{"compound": "gaseous ClOF", "system": "name: fluorooxochlorine", "method": "ωB97M-V//ωB97X-D3(BJ)", "F 2p share of the extra electron's orbital in the relaxed anion [%]": 41, "Cl 3p share of the extra electron's orbital in the relaxed anion [%]": 33, "O 2p share of the extra electron's orbital in the relaxed anion [%]": 25, "root-mean-square radius of the extra electron's orbital in the relaxed anion [Å]": 1.8}